Computed values

Task: estimate the GGA-PBEsol result for Sr2La2NaLiS2Se4 [Amm2].
Answer: E_f -1.79 eV atom⁻¹

Q: What does r2SCAN+SOC give for Ti2WAl3 [R-3m]?
A: The average DOS within approximately ±0.2 eV of the Fermi level is 0.669 states/eV per atom.

Task: estimate the r2SCAN meta-GGA result for BaTi2As2O [P4/mmm].
Answer: average volume per atom 20.0 Å^3/atom

Q: What does AM05 give for Cu5Sn [C2]?
A: The average DOS within approximately ±0.2 eV of the Fermi level is 0.279 states/eV per atom.

Q: What does N12 give for Pt7Ni [Fm-3m]?
A: The E_f is -0.03 eV atom⁻¹.

Q: What does AM05 give for Pt5Ni [P4/mmm] (remark: doubtful)?
A: The magnetic moment per atom is 0.14 μ_B/atom.

Q: What does GGA-PBEsol give for Pt5AlGe [P4/mmm]?
A: The average DOS within approximately ±0.2 eV of the Fermi level is 0.460 states/eV per atom, the polycrystalline shear modulus in the Voigt-Reuss-Hill approximation is 88.75 GPa, the Young's modulus (Voigt–Reuss–Hill average) is 235.6 GPa, the second-order elastic constant C11 is 319.2 GPa, the second-order elastic constant C12 is 199.4 GPa and the second-order elastic constant C13 is 175.8 GPa.

Q: What does SCAN give for LaAgCdSb2 [P3m1]?
A: The average volume per atom is 28.0 Å^3/atom.

Q: What does HSE06 hybrid DFT give for In2Al5As4P3 [R3m] ((0001) in-plane biaxial strain of +1%, no out-of-plane cell relaxation)?
A: The theoretical bandgap energy is 1.68 eV.

Task: estimate the GGA-PBEsol result for CdHgZn4Se2Te4 [P2].
Answer: average DOS within approximately ±0.4 eV of the Fermi level 0.052 states/eV per atom and maximum zone-centre phonon frequency ω_max of the modelled cell 203.6 cm^-1

Q: What does PBEsol+DMFT give for antiperovskite Ni3ZnC ((001) in-plane biaxial strain of +0.8%)?
A: The largest paramagnetic-state d-shell local moment at long times is 0.096 Bohr magnetons, the largest equal-time local magnetic moment of any d shell is 1.023 Bohr magnetons and the effective mass enhancement is 1.328.

Task: estimate the GGA-PBEsol result for SiSn [P-6m2] (at 1 GPa).
Answer: lowest zone-center optical phonon frequency (negative if imaginary) 40.90 cm^-1, average κ_L at 300 K 48.78 W/mK, in-plane (⊥ c) lattice thermal conductivity at 300 K 54.58 W/mK, c-axis component of the lattice thermal conductivity tensor at 300 K 37.17 W/mK and Tr(κ_L)/3 at 300 K with zero isotopic mass variance 55.79 W/mK

Task: estimate the r2SCAN meta-GGA result for KGeSb [P3m1].
Answer: average volume per atom 31.9 Å^3/atom

Task: estimate the SevenNet-l3i5 (machine-learned potential) result for Co2Sn3 [P-3m1] (remark: without LO-TO splitting).
Answer: highest-frequency Γ mode without LO–TO splitting 155 cm^-1

Q: What does HSE06 hybrid DFT give for In4AlN5 [I-4m2]?
A: The average volume per atom is 14.3 Å^3/atom.

Task: estimate the r2SCAN meta-GGA result for RbKZnSn [P21/m] ((001) in-plane biaxial strain of +2.4%).
Answer: theoretical bandgap energy 0.58 eV

Task: estimate the r2SCAN meta-GGA result for rutile SnO2 [P42/mnm] (+4.5% shear strain between [001] and [110]).
Answer: ΔE vs. the undeformed cell 7.692 meV atom⁻¹ and shearing stress 4.505 GPa

Task: estimate the TASK result for In3B2As5 [I-4m2].
Answer: theoretical bandgap energy 0.25 eV

Task: estimate the PET-OMat-S (machine-learned potential) result for CaCuIn5 [P4/mmm].
Answer: average volume per atom 24.6 Å^3/atom

Q: What does TASK give for Zn4SSe3 [P-43m]?
A: The theoretical bandgap energy is 3.02 eV.

Task: estimate the PET-MAD-S 1.6+D3(BJ) (machine-learned potential) result for Au3TaSSe3 [R3m].
Answer: average volume per atom 26.0 Å^3/atom

Q: What does r2SCAN-L give for Pt2Al [Fm-3m] (on the lattice of Au2Al)?
A: The average DOS within approximately ±0.2 eV of the Fermi level is 0.299 states/eV per atom and the mean Fermi speed is 9.764 10⁵ m/s.

Task: estimate the GGA-PBEsol result for Ca2Ag2SeTeF2 [P4mm].
Answer: polycrystalline shear modulus in the Voigt-Reuss-Hill approximation 28.47 GPa, Young's modulus (Voigt–Reuss–Hill average) 74.34 GPa, second-order elastic constant C11 109.9 GPa, second-order elastic constant C12 44.75 GPa and second-order elastic constant C13 47.17 GPa

Task: estimate the PBEsol+DMFT result for K2TlVSe4 [I-42m] ([001] axis strained uniaxially by +2%).
Answer: largest paramagnetic-state d-shell local moment at long times 0.046 Bohr magnetons and largest equal-time local magnetic moment of any d shell 1.736 Bohr magnetons